With hybrid DFT (HSE06), we obtain for TiGaBr6 (R-3) a bulk modulus B_0 of 21 GPa.
Calculations on Cd2HgS2Te (Cm) with DFT (r2SCAN) yield a bulk modulus B_0 of 52 GPa.
Calculations on HfZrIr2Co2In2 (P-4m2) ((001)-plane biaxial strain: -2.4%, cell clamped out of plane) with HSE03 yield a theoretical electronic band gap of 0.00 eV.
Calculations on UPtGa5 (P4/mmm) with TM (remark: not the ground state) yield an electronic density of states near the Fermi level (within about 0.2 eV) of 0.715 states/eV per atom and a spin polarization near the Fermi level of 43.92 %.
With DFT-PBEsol, we obtain for Hf3MoN3 (R3m) (at p = 1.5 GPa) an electronic density of states near the Fermi level (within about 0.2 eV) of 0.745 states/eV per atom.
With MACE-MPA-0 (machine-learned potential), we obtain for PdNi2InSb (P3m1) (biaxially strained by +3% in the (0001) plane) a volume of 17.5 Å^3/atom.
With RPA@r2SCAN, we obtain for MgB2GeO6 (R-3) a formation energy from the elements of -2.53 eV/atom.
With DFT-PBEsol, we obtain for Pb2Sn2MgTe5 (R3m) a formation energy from the elements of -0.42 eV/atom.